Simulation summary

r2SCAN+U predicts that CuBe2CrO4 (space group P-3m1) has a calculated minimum direct band gap of 3.24 eV.

DFT (r2SCAN) gives KSr2V4Si2N11 (space group P4bm) a formation energy from the elements of -1.12 eV atom⁻¹.

hybrid DFT (HSE06) gives ferroelectric orthorhombic HfO2 a calculated band gap of 6.08 eV. In the lab, HfO2 (phase not stated) shows a band gap of 5.6 eV.

hybrid DFT (HSE06) gives CaGa2O4 (space group Pna2_1, #33) a HSE06 electron DOS mass of 0.38 m_0, a HSE06 conduction-band complexity factor of 1, an effective mass m* of electrons along the axis of smallest mass from the HSE06 hybrid functional of 0.37 m_0, an effective mass m* of electrons along the axis of largest mass from the HSE06 hybrid functional of 0.41 m_0, a minimum vertical separation between the two lowest conduction bands near the CBM (HSE06) of 1.76 eV and an assured electron Fermi-surface complexity factor Nv*K* at the HSE06 level of 1.

HSE06+D3 gives TlNi3ScHf3Te8 (space group P3m1) a four-phonon scattering fraction for heat-carrying phonons at room temperature (BTE, HSE06) of 4.2 % and a phonon MFP at 50% of cumulative κL at room temperature from the HSE06 Boltzmann transport equation of 25.2 nm.

r2SCAN+rVV10 gives AlSiCN (space group P3m1, #156) a net magnetization of 0.00 Bohr magnetons per atom.

DFT (r2SCAN) gives LiMn3Ge2Te6 (space group C2/m, #12) a formation energy from the elements of -0.41 eV atom⁻¹.

DFT (r2SCAN) gives Rh2O3(II)-type In2O3 a G of 75 GPa and a Young's modulus of 198 GPa. In the lab, In2O3 (phase not stated) shows a Young's modulus of 160.03 GPa (film, 298 K, crystallised by plasma bombardment at -800 V bias, on glass, 30 nm indentation depth, nanoindentation).